DFT results

- WNbO$_{4}$ (space group Cmmm, no. 65), +3% equibiaxial strain in (001): PET-MAD-S 1.6 (machine-learned potential) (remark: without LO-TO splitting) maximum zone-center phonon frequency (no LO-TO splitting) 595 cm-1
- YSc$_{2}$In$_{2}$N$_{5}$ (space group Cm, no. 8), +2% equibiaxial strain in (001): GGA-PBEsol harmonic mean of the directional hole effective masses 0.730 m_e, total energy per atom referenced to zero strain 10.14 meV/atom, half-trace of the in-plane stress tensor (compression negative) 6.414 GPa